Computed values

Q: What does DFT (PBE) give for the lutetium tantalum sulfide LuTaS₄ [P4̄m2, #115]?
A: The calculated band gap is 0.00 eV.

Task: estimate the DFT (PBEsol) result for intermetallic In₂Cu [Fm3̄m, #225] (under 20 GPa).
Answer: average DOS within approximately ±0.2 eV of the Fermi level 0.261 states/eV per atom and Fermi velocity averaged over the Fermi surface 13.47 10⁵ m/s

Task: estimate the DFT (PBE) result for VMn3O8 [Pmmm] (+1.5% biaxial strain in the (010) plane) (remark: doubtful).
Answer: V/N 9.8 Å³/atom

In experiments on Si3N4 (amorphous), the electron mass is 0.5 m_e (film, approximate value).
Q: What does r2SCAN meta-GGA give for γ-silicon nitride (under biaxial strain of +1.6% in the (110) plane, other dimensions fixed)?
A: The effective mass of electrons is 0.38 m₀.

Q: What does DFT (PBE) give for the indium gallium nitride In₃Ga₂N₅ [R3̄m, #166] (at the lattice parameters of Sc₃Ga₂N₅)?
A: The effective mass of electrons is 0.24 m₀.

Q: What does DFT-LDA give for the magnesium zinc oxide Mg₅ZnO₆ [C2/m, #12] (-3.6% uniaxial strain parallel to [100])?
A: The V/N is 9.0 Å³/atom.

Q: What does rev-vdW-DF2 give for B₂NSb [P6̄m2, #187]?
A: The heat of formation is 1.59 eV/atom.

Task: estimate the DFT (PBE) result for potassium pentaselenide (K₂Se₅) [P2₁2₁2₁, #19].
Answer: V/N 33.0 Å³/atom

When unstrained C (diamond, Fd-3m) is measured, the smallest direct gap is 7.5 eV (approximate).
Task: estimate the HSE06 hybrid DFT result for cubic diamond (carbon) ((001) in-plane biaxial strain of -3%).
Answer: calculated direct gap Eg,dir 6.798 eV

Q: What does GFN1-xTB (tight binding) give for Sn7Si [P3m1] (+0.75% biaxial strain in the (0001) plane)?
A: The V/N is 32.9 Å³/atom.

Q: What does WC give for a sheet of Ge2SSe (+2% biaxial strain in its plane)?
A: The hole effective mass (harmonic mean over directions) is 0.247 m₀, the strain energy Es is 5.988 meV atom⁻¹ and the mean in-plane 2D stress (positive = tensile) is 1.221 N/m.

Task: estimate the WC result for Fe₄GeMgO₈ [F4̄3m, #216] (antiferromagnetic order between adjacent (001) planes).
Answer: average DOS within approximately ±0.4 eV of the Fermi level 0.631 states/eV per atom and maximum site-projected spin moment 3.730 Bohr magnetons